Relaxed structures from a DFT study of an S vacancy near the interface of amorphous Al2O3 on monolayer MoS2

They can include metastable forms and reference structures, such as a clean host or a free molecule. Learned potentials proposed many of the starting structures, and made any amorphous part.

A reaction's end (Al60H10Mo16O94S31, charge +2), relaxed in r2SCAN+rVV10:
211
Lattice="12.6898 0 0 0 10.9897 0 0 0 19.6064" pbc="T T T"
S 2.183 4.162 1.548
S 0.615 6.864 1.493
S 3.801 6.886 1.468
S 6.922 6.863 1.548
S 11.683 9.641 1.548
S 2.224 9.653 1.502
S 5.342 9.663 1.522
S 0.585 1.419 1.622
S 3.775 1.431 1.565
S 6.945 1.426 1.583
S 10.117 1.401 1.57
S 8.524 4.136 1.586
S 11.711 4.136 1.558
S 5.373 4.162 1.595
S 10.104 6.885 1.55
S 8.526 9.646 1.551
Mo 2.226 6 3.047
Mo 0.627 8.706 3.047
Mo 3.788 8.693 3.045
Mo 2.196 0.478 3.109
Mo 5.351 0.491 3.124
Mo 8.529 0.482 3.127
Mo 11.701 0.473 3.127
Mo 10.13 3.233 3.135
Mo 3.757 3.273 3.139
Mo 5.308 6.007 3.1
Mo 8.523 5.973 3.126
Mo 11.718 5.981 3.092
Mo 6.921 8.717 3.088
Mo 10.115 8.719 3.112
Mo 6.956 3.243 3.171
Mo 0.613 3.262 3.151
H 3.817 6.88 4.045
S 0.662 6.905 4.617
S 2.216 9.563 4.593
S 5.324 9.6 4.642
S 0.607 1.394 4.681
S 3.749 1.396 4.673
S 6.948 1.375 4.7
S 10.127 1.388 4.688
S 2.205 4.243 4.67
S 8.561 4.154 4.712
S 11.712 4.18 4.669
S 6.919 6.927 4.66
S 10.132 6.897 4.665
S 8.519 9.626 4.668
S 11.735 9.608 4.653
S 5.327 4.019 4.825
H 5.286 5.427 5.039
H 1.666 10.565 6.644
H 8.26 7.106 6.782
H 3.244 2.399 7.264
H 9.18 2.511 7.289
O 2.259 2.692 7.26
O 11.291 3.636 7.325
O 2.233 10.929 7.335
O 10.501 9.236 7.595
O 4.701 2.11 7.718
O 11.6 6.686 7.661
O 8.467 6.983 7.717
O 12.329 0.715 7.785
O 0.707 8.982 7.805
O 9.476 1.834 7.908
O 6.579 4.653 7.939
O 1.022 5.42 8.009
Al 1.352 1.366 8.137
O 3.793 4.852 8.068
Al 11.948 5.006 8.116
Al 11.344 2.169 8.248
Al 10.182 7.655 8.184
Al 11.947 9.958 8.192
Al 0.741 7.232 8.272
O 2.688 7.646 8.256
Al 5.198 3.682 8.388
Al 2.116 4.093 8.435
Al 2.511 9.452 8.444
O 4.498 9.968 8.409
Al 7.068 6.152 8.607
O 5.559 7.207 8.561
Al 5.122 0.69 8.681
Al 3.896 6.478 8.751
O 0.488 2.824 9.042
O 6.787 1.164 9.097
Al 8.495 1.509 9.376
Al 5.486 8.801 9.364
O 2.342 1.171 9.593
O 11.519 4.954 9.848
O 10.052 7.34 9.887
O 10.931 2.042 10.005
O 0.208 7.406 9.971
O 11.972 9.98 9.971
O 9.338 0.161 10.139
O 2.544 3.812 10.126
O 5.196 3.461 10.168
O 6.858 9.432 10.217
O 2.133 9.724 10.199
O 7.548 6.265 10.306
O 4.814 0.627 10.481
O 3.63 6.231 10.5
Al 1.51 2.416 10.592
O 7.968 2.672 10.629
Al 11.218 0.374 10.808
Al 11.635 3.467 10.772
Al 11.484 6.549 10.76
Al 3.08 0.231 10.931
Al 6.152 1.998 10.858
O 4.621 8.63 10.886
Al 0.55 8.944 10.883
Al 3.913 4.515 11.088
Al 8.199 10.212 11.057
Al 8.87 7.258 11.314
O 0.212 0.936 11.353
Al 3.381 7.625 11.63
Al 5.589 10.024 11.748
O 0.407 3.307 11.795
Al 6.771 5.705 11.783
O 9.117 8.947 11.84
O 7.006 0.27 11.975
O 2.565 1.751 12.108
Al 8.749 3.221 12.081
O 10.447 3.686 12.076
O 10.187 6.368 12.102
O 1.722 8.023 12.123
O 12.513 5.788 12.232
O 5.251 5.041 12.262
O 12.004 8.491 12.274
O 3.864 10.429 12.405
O 10.622 10.927 12.482
O 5.818 2.369 12.618
O 2.805 4.463 12.617
O 7.637 4.42 12.705
O 7.67 6.9 12.734
Al 0.729 1.6 12.895
Al 10.515 9.203 13.016
Al 0.939 4.506 13.066
Al 10.874 5.096 13.123
Al 0.423 7.255 13.115
O 8.765 1.889 13.204
O 6.155 9.111 13.195
O 3.961 7.199 13.316
Al 7.024 1.335 13.619
Al 3.157 2.787 13.584
Al 10.269 1.137 13.695
Al 6.026 3.911 13.681
O 1.377 0.111 13.804
Al 3.113 10.899 13.866
Al 3.318 5.672 14.014
O 11.959 1.629 14.06
O 1.421 2.937 14.106
Al 8.025 5.855 14.123
O 1.498 5.958 14.13
Al 4.861 8.464 14.168
O 12.119 4.439 14.293
O 9.574 4.965 14.336
O 4.276 3.973 14.465
O 9.416 8.737 14.464
O 3.7 1.381 14.642
O 12.042 7.233 14.641
O 6.901 0.004 14.801
O 6.816 2.713 14.823
O 6.476 5.354 14.825
Al 7.435 9.226 14.754
O 3.596 9.56 14.929
O 11.673 9.827 14.876
Al 0.194 0.061 15.087
O 9.743 0.515 15.21
Al 12.54 2.923 15.363
O 5.975 8.317 15.505
Al 0.009 5.735 15.648
O 8.381 6.696 15.745
O 3.571 5.934 15.833
Al 10.061 7.219 15.766
Al 9.864 4.45 16.042
Al 12.486 8.464 15.96
Al 9.979 9.881 16.008
O 10.752 2.916 16.207
Al 4.4 4.414 16.222
O 0.442 1.385 16.258
O 1.07 9.744 16.264
Al 4.044 1.53 16.39
O 10.964 5.774 16.41
O 8.2 9.715 16.433
O 0.631 4.203 16.459
Al 2.821 9.606 16.506
Al 7.028 0.116 16.639
Al 6.983 2.855 16.588
Al 7.042 5.62 16.616
O 0.919 7.104 16.601
Al 9.807 1.495 16.665
O 3.321 3.109 16.82
O 8.292 4.239 16.793
O 10.853 8.446 16.763
O 5.693 1.41 16.891
O 8.122 1.538 17.141
O 5.865 4.186 17.073
Al 2.578 6.697 17.126
O 2.983 0.286 17.19
Al 5.521 8.175 17.195
O 3.584 8.228 17.34
O 10.539 0.102 17.476
Al 1.923 3.908 17.594
Al 1.319 0.84 17.658
O 6.272 6.755 17.724
O 5.902 9.892 17.697
H 11.258 10.975 18.111
H 5.268 10.395 18.219
O 2.502 5.386 18.256
O 1.475 2.432 18.55
H 0.396 9.919 18.643
O 0.44 10.865 18.806
H 0.873 2.474 19.305

A reaction's end (Al60H10Mo16O94S31, charge +2), relaxed in r2SCAN+rVV10:
211
Lattice="12.6898 0 0 0 10.9897 0 0 0 19.6064" pbc="T T T"
S 3.878 6.879 1.422
S 3.866 1.401 1.536
S 5.475 4.148 1.492
S 2.271 4.162 1.533
S 0.703 6.865 1.503
S 7.046 6.859 1.488
S 2.305 9.642 1.5
S 5.437 9.64 1.49
S 8.634 9.64 1.541
S 0.684 1.403 1.643
S 7.044 1.399 1.552
S 10.221 1.391 1.578
S 8.639 4.13 1.564
S 11.81 4.134 1.576
S 10.215 6.884 1.56
S 11.781 9.636 1.57
Mo 2.343 6.012 3.019
Mo 5.416 5.991 3.001
Mo 3.878 8.654 3
Mo 7.014 8.703 3.049
Mo 2.304 0.466 3.108
Mo 5.445 0.475 3.086
Mo 8.617 0.471 3.115
Mo 11.794 0.461 3.143
Mo 7.03 3.235 3.106
Mo 10.219 3.227 3.135
Mo 3.875 3.259 3.073
Mo 8.617 5.967 3.101
Mo 11.812 5.978 3.112
Mo 0.719 8.699 3.064
Mo 10.206 8.715 3.115
Mo 0.719 3.251 3.154
S 3.881 1.411 4.638
S 2.357 4.249 4.623
S 5.416 4.223 4.613
S 0.795 6.895 4.614
S 6.951 6.889 4.599
S 2.342 9.529 4.587
S 5.413 9.566 4.593
S 8.587 9.612 4.649
S 0.721 1.383 4.672
S 7.016 1.392 4.657
S 10.204 1.379 4.68
S 8.611 4.146 4.67
S 11.811 4.162 4.657
S 10.206 6.891 4.655
S 11.82 9.597 4.664
H 4.225 6.509 6.124
H 4.043 7.23 6.184
H 1.737 10.652 6.58
H 8.218 7.101 6.766
H 9.08 2.485 7.225
H 3.185 2.446 7.259
O 2.202 2.742 7.269
O 11.251 3.693 7.299
O 2.201 0 7.355
O 10.456 9.292 7.623
O 4.644 2.152 7.73
O 11.558 6.74 7.661
O 8.424 7.021 7.708
O 12.274 0.77 7.773
O 0.668 9.032 7.814
O 9.417 1.875 7.891
O 6.55 4.682 7.985
O 0.979 5.471 8.015
Al 1.292 1.418 8.13
O 3.751 4.892 8.089
Al 11.907 5.059 8.103
Al 11.275 2.219 8.221
Al 10.132 7.694 8.179
Al 11.918 10.016 8.183
Al 0.699 7.283 8.279
O 2.633 7.697 8.305
Al 5.154 3.723 8.384
Al 2.081 4.149 8.428
O 4.448 10.005 8.418
Al 2.459 9.503 8.451
Al 7.028 6.196 8.614
O 5.52 7.247 8.591
Al 5.073 0.728 8.673
Al 3.855 6.523 8.754
O 0.414 2.873 9.049
O 6.737 1.2 9.098
Al 8.443 1.559 9.369
Al 5.434 8.842 9.374
O 2.265 1.216 9.6
O 11.459 4.998 9.833
O 10 7.392 9.886
O 10.845 2.092 9.978
O 0.146 7.456 9.974
O 11.931 10.047 9.972
O 9.277 0.201 10.137
O 2.487 3.856 10.125
O 5.134 3.497 10.172
O 6.799 9.475 10.235
O 2.072 9.785 10.211
O 7.507 6.317 10.314
O 4.759 0.675 10.475
O 3.582 6.27 10.505
Al 1.448 2.471 10.586
O 7.91 2.713 10.627
Al 11.578 3.505 10.747
Al 11.121 0.425 10.796
Al 11.426 6.588 10.751
Al 3.031 0.287 10.934
Al 6.096 2.04 10.856
O 4.559 8.678 10.894
Al 0.498 8.984 10.89
Al 3.862 4.557 11.087
Al 8.144 10.256 11.068
O 0.113 1.014 11.344
Al 8.82 7.309 11.315
Al 3.329 7.659 11.632
Al 5.533 10.07 11.748
O 0.347 3.356 11.785
Al 6.719 5.755 11.783
O 9.07 8.994 11.847
O 6.95 0.314 11.981
O 2.495 1.793 12.102
Al 8.694 3.269 12.075
O 10.394 3.727 12.06
O 10.133 6.409 12.097
O 1.67 8.062 12.12
O 12.457 5.831 12.223
O 5.2 5.084 12.26
O 11.955 8.546 12.279
O 3.817 10.488 12.407
O 10.556 10.978 12.478
O 5.761 2.413 12.617
O 2.751 4.501 12.614
O 7.583 4.467 12.701
O 7.615 6.95 12.739
Al 0.67 1.647 12.896
Al 10.47 9.257 13.034
Al 0.882 4.551 13.064
Al 10.819 5.134 13.115
Al 0.368 7.296 13.112
O 8.707 1.94 13.202
O 6.099 9.151 13.197
O 3.908 7.239 13.317
Al 6.968 1.379 13.617
Al 3.099 2.83 13.584
Al 10.209 1.187 13.695
Al 5.968 3.955 13.681
O 1.312 0.148 13.784
Al 3.051 10.941 13.865
Al 3.263 5.712 14.015
O 11.899 1.674 14.053
O 1.361 2.979 14.099
Al 7.971 5.895 14.122
O 1.442 6.001 14.122
Al 4.802 8.504 14.173
O 12.062 4.48 14.287
O 9.518 5.004 14.33
O 4.217 4.015 14.467
O 9.351 8.782 14.468
O 3.633 1.423 14.641
O 11.983 7.272 14.635
O 6.847 0.038 14.797
O 6.759 2.754 14.82
O 6.421 5.396 14.818
Al 7.385 9.259 14.759
O 3.537 9.602 14.925
O 11.606 9.866 14.853
Al 0.137 0.094 15.078
O 9.679 0.558 15.205
Al 12.478 2.963 15.36
O 5.918 8.361 15.508
Al 12.637 5.773 15.647
O 8.322 6.738 15.742
O 3.514 5.981 15.827
Al 10 7.26 15.768
Al 9.803 4.49 16.039
Al 12.428 8.5 15.953
Al 9.922 9.928 16.009
O 0.383 1.422 16.243
O 10.69 2.956 16.199
Al 4.327 4.456 16.23
O 1.009 9.778 16.233
Al 3.974 1.571 16.393
O 10.903 5.815 16.405
O 8.141 9.763 16.436
O 0.568 4.243 16.453
Al 2.759 9.648 16.503
Al 6.958 0.159 16.643
Al 6.92 2.896 16.587
Al 6.978 5.658 16.611
O 0.857 7.141 16.596
Al 9.744 1.536 16.664
O 3.251 3.147 16.816
O 8.23 4.279 16.785
O 10.797 8.491 16.755
O 5.628 1.453 16.881
O 8.058 1.578 17.137
O 5.801 4.227 17.064
Al 2.517 6.739 17.123
O 2.911 0.327 17.184
Al 5.454 8.216 17.198
O 3.52 8.27 17.333
O 10.485 0.142 17.464
Al 1.853 3.948 17.599
Al 1.248 0.886 17.657
O 6.209 6.795 17.713
O 5.835 9.934 17.686
H 11.208 0.023 18.096
O 2.45 5.423 18.241
H 5.236 10.421 18.262
O 1.396 2.473 18.54
H 0.354 9.955 18.696
O 0.348 10.911 18.78
H 0.884 2.501 19.36

A reaction's end (Al60H10Mo16O94S31, charge +2), relaxed in r2SCAN+rVV10:
211
Lattice="12.6898 0 0 0 10.9897 0 0 0 19.6064" pbc="T T T"
S 3.677 7 1.45
S 3.683 1.512 1.545
S 8.43 4.239 1.548
S 11.61 4.232 1.537
S 2.068 4.262 1.526
S 5.274 4.269 1.508
S 0.509 6.964 1.471
S 6.843 6.974 1.507
S 10.008 6.986 1.531
S 2.14 9.735 1.516
S 8.42 9.734 1.549
S 11.584 9.739 1.533
S 0.484 1.514 1.609
S 6.831 1.505 1.559
S 10.009 1.491 1.555
S 5.248 9.748 1.567
Mo 2.108 6.101 3.027
Mo 5.235 6.103 3.044
Mo 0.52 8.804 3.038
Mo 2.103 0.582 3.096
Mo 5.244 0.603 3.129
Mo 8.419 0.578 3.113
Mo 11.599 0.57 3.113
Mo 6.836 3.349 3.113
Mo 10.023 3.331 3.108
Mo 0.508 3.358 3.134
Mo 3.676 3.379 3.083
Mo 8.422 6.072 3.101
Mo 11.617 6.077 3.074
Mo 3.691 8.753 3.069
Mo 6.831 8.792 3.103
Mo 10.021 8.814 3.1
H 3.695 7.039 4.025
S 2.123 4.337 4.636
S 5.228 4.315 4.641
S 0.553 6.996 4.605
S 6.791 6.973 4.642
S 10.032 6.987 4.646
S 2.076 9.681 4.589
S 11.632 9.708 4.642
S 0.509 1.497 4.67
S 3.658 1.543 4.654
S 6.843 1.525 4.678
S 10.019 1.491 4.668
S 8.437 4.247 4.672
S 11.603 4.276 4.652
S 8.444 9.719 4.665
S 5.386 9.785 4.774
H 4.189 9.018 4.972
H 1.684 10.538 6.668
H 8.333 6.967 6.763
H 3.266 2.376 7.269
H 9.203 2.476 7.287
O 2.281 2.669 7.268
O 11.338 3.601 7.316
O 2.264 10.904 7.348
O 10.53 9.205 7.599
O 4.723 2.077 7.722
O 11.629 6.654 7.659
O 8.504 6.931 7.713
O 12.36 0.685 7.791
O 0.736 8.955 7.81
O 9.506 1.809 7.914
O 6.621 4.611 7.969
O 1.053 5.395 8.014
Al 1.38 1.343 8.149
O 3.825 4.823 8.08
Al 11.981 4.974 8.113
Al 10.21 7.621 8.182
Al 11.974 9.93 8.2
Al 11.373 2.14 8.25
Al 0.768 7.204 8.275
O 2.722 7.622 8.255
Al 5.228 3.65 8.386
Al 2.152 4.072 8.439
O 4.533 9.938 8.405
Al 2.536 9.425 8.455
Al 7.099 6.119 8.614
O 5.593 7.18 8.564
Al 5.151 0.664 8.688
Al 3.93 6.45 8.752
O 6.816 1.138 9.103
O 0.511 2.794 9.057
Al 8.525 1.484 9.382
Al 5.518 8.773 9.368
O 2.371 1.146 9.602
O 11.548 4.923 9.847
O 10.082 7.312 9.888
O 10.956 2.013 10.008
O 0.235 7.38 9.974
O 12 9.952 9.977
O 9.366 0.133 10.143
O 2.568 3.789 10.133
O 5.217 3.426 10.172
O 6.888 9.405 10.22
O 2.161 9.698 10.207
O 7.577 6.246 10.312
O 4.845 0.592 10.487
O 3.66 6.207 10.503
Al 1.542 2.391 10.6
O 7.997 2.645 10.635
Al 11.245 0.347 10.814
Al 11.669 3.436 10.771
Al 11.512 6.517 10.759
Al 3.109 0.205 10.94
Al 6.181 1.973 10.862
O 4.649 8.606 10.888
Al 0.577 8.916 10.89
Al 3.943 4.488 11.088
Al 8.228 10.185 11.061
Al 8.901 7.231 11.316
O 0.238 0.909 11.362
Al 3.411 7.599 11.633
O 0.437 3.279 11.803
Al 6.802 5.682 11.789
O 9.146 8.919 11.842
Al 5.617 10 11.75
O 7.037 0.243 11.98
O 2.595 1.724 12.115
Al 8.781 3.195 12.085
O 10.48 3.659 12.076
O 10.219 6.34 12.103
O 1.751 7.995 12.126
O 12.543 5.761 12.235
O 5.283 5.014 12.263
O 12.034 8.467 12.282
O 3.892 10.4 12.412
O 10.65 10.9 12.489
O 5.849 2.342 12.623
O 2.836 4.437 12.621
O 7.669 4.394 12.709
O 7.703 6.874 12.741
Al 0.759 1.573 12.903
Al 10.541 9.175 13.016
Al 0.971 4.48 13.071
Al 10.907 5.067 13.124
Al 0.453 7.229 13.12
O 8.798 1.864 13.21
O 6.185 9.086 13.198
O 3.992 7.174 13.319
Al 7.056 1.308 13.623
Al 3.189 2.761 13.59
Al 10.301 1.111 13.703
Al 6.058 3.884 13.684
O 1.408 0.085 13.814
Al 3.143 10.873 13.873
Al 3.35 5.646 14.016
O 11.991 1.603 14.069
O 1.453 2.911 14.112
Al 8.058 5.827 14.127
O 1.529 5.932 14.134
Al 4.892 8.438 14.172
O 12.152 4.413 14.299
O 9.607 4.937 14.339
O 4.309 3.948 14.467
O 9.45 8.712 14.468
O 3.733 1.356 14.646
O 12.075 7.21 14.648
O 6.847 2.687 14.828
O 6.509 5.327 14.83
Al 7.467 9.2 14.758
O 6.935 10.968 14.807
O 3.627 9.534 14.935
O 11.706 9.804 14.892
Al 0.226 0.038 15.098
O 9.775 0.49 15.217
Al 12.573 2.899 15.369
O 6.007 8.292 15.509
Al 0.043 5.71 15.652
O 8.415 6.668 15.748
O 3.607 5.911 15.833
Al 10.095 7.193 15.771
Al 9.898 4.424 16.046
Al 12.519 8.441 15.97
Al 10.013 9.856 16.013
O 10.786 2.891 16.214
Al 4.437 4.392 16.224
O 0.475 1.362 16.267
O 1.103 9.722 16.279
Al 4.08 1.506 16.394
O 10.998 5.748 16.414
O 8.234 9.687 16.438
O 0.665 4.18 16.465
Al 2.856 9.582 16.514
Al 7.063 0.089 16.645
Al 7.017 2.828 16.592
Al 7.077 5.593 16.62
O 0.955 7.08 16.605
Al 9.84 1.47 16.672
O 3.358 3.085 16.821
O 8.326 4.212 16.797
O 10.884 8.419 16.771
O 5.728 1.382 16.896
O 8.155 1.512 17.148
O 5.9 4.16 17.078
Al 2.615 6.674 17.126
O 3.02 0.263 17.196
Al 5.557 8.15 17.2
O 3.62 8.205 17.346
O 10.571 0.078 17.485
Al 1.962 3.885 17.596
Al 1.358 0.818 17.665
O 6.306 6.729 17.727
O 5.94 9.864 17.708
H 11.29 10.954 18.12
H 5.303 10.368 18.226
O 2.547 5.363 18.255
O 1.521 2.41 18.556
H 0.432 9.907 18.655
O 0.481 10.851 18.823
H 0.905 2.454 19.301

A reaction's end (Al60H10Mo16O94S31, charge +2), relaxed in r2SCAN+rVV10:
211
Lattice="12.6898 0 0 0 10.9897 0 0 0 19.6064" pbc="T T T"
S 3.628 6.992 1.445
S 3.616 1.533 1.527
S 6.78 1.532 1.544
S 9.953 1.517 1.544
S 2.005 4.278 1.518
S 5.209 4.295 1.525
S 11.548 4.252 1.533
S 0.447 6.979 1.468
S 9.936 6.999 1.54
S 2.069 9.759 1.488
S 5.184 9.765 1.505
S 8.354 9.757 1.542
S 11.515 9.755 1.529
S 0.42 1.532 1.596
S 8.367 4.264 1.557
S 6.779 6.991 1.555
Mo 2.052 6.109 3.022
Mo 0.462 8.82 3.025
Mo 3.63 8.794 3.031
Mo 2.039 0.595 3.081
Mo 5.188 0.602 3.094
Mo 8.361 0.606 3.102
Mo 11.539 0.588 3.103
Mo 9.966 3.35 3.108
Mo 0.448 3.373 3.128
Mo 3.611 3.386 3.08
Mo 6.774 3.36 3.114
Mo 5.15 6.125 3.067
Mo 8.367 6.078 3.126
Mo 11.559 6.093 3.072
Mo 6.747 8.843 3.095
Mo 9.95 8.836 3.1
H 3.663 6.996 4.019
S 3.603 1.533 4.633
S 2.058 4.344 4.636
S 0.502 7.017 4.594
S 2.051 9.681 4.566
S 5.148 9.728 4.633
S 11.575 9.728 4.634
S 0.452 1.508 4.659
S 6.77 1.516 4.665
S 9.963 1.508 4.66
S 8.379 4.243 4.683
S 5.158 4.273 4.658
S 11.547 4.292 4.65
S 9.991 7.01 4.651
S 8.36 9.769 4.658
S 6.861 7.099 4.76
H 5.625 6.375 4.965
H 1.741 10.541 6.641
H 8.572 6.516 6.802
H 3.284 2.371 7.263
H 9.22 2.45 7.278
O 2.301 2.665 7.265
O 11.356 3.598 7.318
O 2.29 10.902 7.348
O 10.551 9.195 7.607
O 4.744 2.074 7.723
O 11.651 6.645 7.66
O 8.57 6.826 7.716
O 12.38 0.68 7.791
O 0.759 8.948 7.81
O 9.529 1.798 7.917
O 6.637 4.611 7.952
O 1.076 5.39 8.017
Al 1.4 1.336 8.144
O 3.846 4.821 8.078
Al 12.005 4.967 8.119
Al 10.238 7.611 8.193
Al 11.997 9.923 8.199
Al 11.395 2.136 8.251
Al 0.794 7.2 8.278
O 2.744 7.615 8.261
Al 5.247 3.646 8.384
Al 2.173 4.066 8.438
Al 2.563 9.421 8.45
O 4.553 9.933 8.414
Al 7.123 6.105 8.626
O 5.62 7.172 8.566
Al 5.171 0.658 8.684
Al 3.952 6.446 8.757
O 6.836 1.134 9.103
O 0.531 2.792 9.053
Al 8.546 1.477 9.385
Al 5.542 8.768 9.369
O 2.388 1.141 9.601
O 11.564 4.922 9.851
O 10.102 7.323 9.901
O 10.976 2.01 10.008
O 0.255 7.374 9.976
O 12.023 9.949 9.978
O 9.387 0.128 10.149
O 2.591 3.782 10.132
O 5.243 3.429 10.17
O 6.914 9.397 10.222
O 2.184 9.692 10.205
O 7.593 6.246 10.323
O 4.864 0.593 10.486
O 3.683 6.201 10.505
Al 1.558 2.386 10.598
O 8.017 2.642 10.635
Al 11.266 0.342 10.814
Al 11.684 3.434 10.774
Al 11.531 6.518 10.766
Al 3.129 0.2 10.937
Al 6.199 1.97 10.86
O 4.674 8.598 10.891
Al 0.599 8.912 10.889
Al 3.963 4.483 11.09
Al 8.25 10.18 11.068
Al 8.921 7.232 11.328
O 0.258 0.907 11.36
Al 3.431 7.595 11.634
O 0.455 3.277 11.801
Al 6.818 5.682 11.799
Al 5.637 9.994 11.753
O 9.165 8.918 11.859
O 7.055 0.237 11.982
O 2.614 1.719 12.115
Al 8.797 3.192 12.087
O 10.497 3.654 12.08
O 10.236 6.334 12.109
O 1.771 7.991 12.126
O 12.561 5.757 12.237
O 5.3 5.01 12.269
O 12.054 8.461 12.281
O 3.911 10.396 12.41
O 10.672 10.897 12.49
O 5.868 2.338 12.622
O 2.854 4.431 12.621
O 7.685 4.391 12.713
O 7.721 6.872 12.751
Al 0.777 1.57 12.901
Al 10.569 9.174 13.03
Al 0.989 4.476 13.071
Al 10.923 5.062 13.128
Al 0.474 7.224 13.12
O 8.813 1.86 13.21
O 6.203 9.081 13.201
O 4.011 7.169 13.32
Al 7.072 1.303 13.623
Al 3.205 2.756 13.59
Al 10.317 1.108 13.701
Al 6.074 3.878 13.686
O 1.423 0.08 13.81
Al 3.16 10.868 13.87
Al 3.37 5.64 14.016
O 12.007 1.6 14.066
O 1.469 2.906 14.112
Al 8.075 5.82 14.134
O 1.549 5.927 14.134
Al 4.908 8.434 14.174
O 12.169 4.409 14.3
O 9.623 4.93 14.343
O 4.325 3.94 14.47
O 9.468 8.702 14.477
O 3.748 1.349 14.648
O 12.096 7.204 14.648
O 6.863 2.68 14.829
O 6.524 5.32 14.834
Al 7.483 9.194 14.758
O 6.951 10.962 14.808
O 3.642 9.529 14.935
O 11.721 9.796 14.881
Al 0.24 0.032 15.091
O 9.792 0.484 15.215
Al 12.588 2.894 15.368
O 6.023 8.285 15.511
Al 0.059 5.705 15.653
O 3.625 5.905 15.834
O 8.43 6.659 15.757
Al 10.107 7.191 15.776
Al 9.912 4.42 16.05
Al 12.536 8.434 15.967
Al 10.027 9.852 16.018
O 10.8 2.886 16.214
Al 4.451 4.384 16.226
O 0.488 1.356 16.261
O 1.116 9.717 16.274
Al 4.091 1.498 16.396
O 11.014 5.746 16.415
O 8.248 9.682 16.44
O 0.679 4.174 16.465
Al 2.869 9.576 16.512
Al 7.076 0.083 16.646
Al 7.031 2.821 16.594
Al 7.09 5.585 16.625
O 0.971 7.074 16.607
Al 9.854 1.465 16.67
O 3.372 3.077 16.823
O 8.341 4.205 16.801
O 10.904 8.417 16.771
O 5.74 1.375 16.897
O 8.169 1.506 17.147
O 5.913 4.152 17.081
Al 2.631 6.667 17.126
O 3.03 0.255 17.199
Al 5.571 8.144 17.201
O 3.633 8.199 17.345
O 10.581 0.073 17.487
Al 1.974 3.878 17.598
Al 1.365 0.811 17.661
O 6.319 6.722 17.731
O 5.953 9.859 17.707
H 11.319 10.956 18.104
H 5.316 10.362 18.224
O 2.562 5.355 18.255
O 1.528 2.402 18.554
H 0.427 9.906 18.659
O 0.456 10.856 18.805
H 0.902 2.445 19.292
